Calculated properties

transition-state theory on r²SCAN+rVV10 with PBEsol's prefactor gives Cu/Pd(111) (single adatom, B step, triangular microfacet) (remark: this method missed its lab check on barriers; the slab's magnetism may be an artefact) a rate per path of hopping on the terrace (25 °C) of 2.4e+10 s⁻¹ and a rate per path of hopping on the terrace (100 °C) of 5.9e+10 s⁻¹.

transition-state theory on RPBE with r²SCAN+rVV10's prefactor predicts that a single Ni adatom at a close-packed step of W(110) (remark: the same calculation in r2SCAN+rVV10 missed its lab check on barriers) has a rate per path of hopping on the terrace (25 °C) of 22000 s⁻¹, a rate per path of hopping on the terrace (100 °C) of 810000 s⁻¹, a rate per path of hopping on the terrace (250 °C) of 5.1e+07 s⁻¹ and a rate per path of hopping on the terrace (400 °C) of 5.1e+08 s⁻¹.

transition-state theory on PBEsol with r²SCAN+rVV10's prefactor predicts that a single Co adatom at an A step (with a square microfacet) of Au(111) (remark: the same calculation in r2SCAN+rVV10 missed its lab check on barriers) has a rate per path of hopping on the terrace (25 °C) of 2.3e+10 s⁻¹ and a rate per path of hopping on the terrace (100 °C) of 5.5e+10 s⁻¹.

transition-state theory on PBEsol with r²SCAN+rVV10's prefactor predicts that a single adatom of Au at a step of type A (square microfacet) on Os(0001) (remark: the same calculation in r2SCAN+rVV10 missed its lab check on barriers) has a rate per path of hopping on the terrace (25 °C) of 3.4e+09 s⁻¹, a rate per path of hopping on the terrace (100 °C) of 1.1e+10 s⁻¹ and a rate per path of hopping on the terrace (250 °C) of 3.9e+10 s⁻¹.

transition-state theory on RPBE with r²SCAN+rVV10's prefactor gives a single Cr adatom at an A step (with a square microfacet) of Ag(111) (remark: the same calculation in r2SCAN+rVV10 missed its lab check on barriers; only a scale, as the barrier is under 3 kT) a rate per path of hopping on the terrace (25 °C) of 2.9e+11 s⁻¹, a rate per path of hopping on the terrace (100 °C) of 4.1e+11 s⁻¹, a rate per path of hopping on the terrace (250 °C) of 6e+11 s⁻¹ and a rate per path of hopping on the terrace (400 °C) of 7.4e+11 s⁻¹.

transition-state theory on r²SCAN+rVV10 with PBEsol's prefactor predicts that a single adatom of Hf at a step of type A (square microfacet) on Pt(111) (remark: this method missed its lab check on barriers; the adatom is metastable, as it's lower once it enters or rearranges the surface; the slab's magnetism may be an artefact) has a rate per path of hopping on the terrace (25 °C) of 8.6e+09 s⁻¹, a rate per path of hopping on the terrace (100 °C) of 2.7e+10 s⁻¹ and a rate per path of hopping on the terrace (250 °C) of 9.6e+10 s⁻¹.

transition-state theory on r²SCAN+rVV10 with PBEsol's prefactor gives a single Al adatom at an A step (with a square microfacet) of Zr(0001) (remark: this method missed its lab check on barriers; the slab's magnetism may be an artefact) a rate per path of hopping on the terrace (25 °C) of 7e+09 s⁻¹, a rate per path of hopping on the terrace (100 °C) of 2.5e+10 s⁻¹ and a rate per path of hopping on the terrace (250 °C) of 1e+11 s⁻¹.

transition-state theory on r²SCAN+rVV10 with PBEsol's prefactor predicts that a single adatom of Pt at a step of type A (square microfacet) on Ti(0001) (remark: this method missed its lab check on barriers; the search for paths was incomplete) has a rate per path of hopping on the terrace (25 °C) of 9.7e+08 s⁻¹, a rate per path of hopping on the terrace (100 °C) of 4.5e+09 s⁻¹, a rate per path of hopping on the terrace (250 °C) of 2.6e+10 s⁻¹ and a rate per path of hopping on the terrace (400 °C) of 6.9e+10 s⁻¹.

transition-state theory on RPBE with PBEsol's prefactor predicts that a single Ti adatom at an A step (with a square microfacet) of Rh(111) (remark: the same calculation in r2SCAN+rVV10 missed its lab check on barriers) has a rate per path of hopping on the terrace (25 °C) of 5.3e+07 s⁻¹, a rate per path of hopping on the terrace (100 °C) of 4.8e+08 s⁻¹, a rate per path of hopping on the terrace (250 °C) of 6e+09 s⁻¹ and a rate per path of hopping on the terrace (400 °C) of 2.4e+10 s⁻¹.

transition-state theory on r²SCAN+rVV10 with PBEsol's prefactor gives Zr/Hf(0001) (single adatom, B step, triangular microfacet) (remark: this method missed its lab check on barriers; the slab's magnetism may be an artefact; only a scale, as the barrier is under 3 kT) a rate per path of hopping on the terrace (25 °C) of 1.6e+11 s⁻¹, a rate per path of hopping on the terrace (100 °C) of 2.5e+11 s⁻¹, a rate per path of hopping on the terrace (250 °C) of 4.1e+11 s⁻¹ and a rate per path of hopping on the terrace (400 °C) of 5.5e+11 s⁻¹.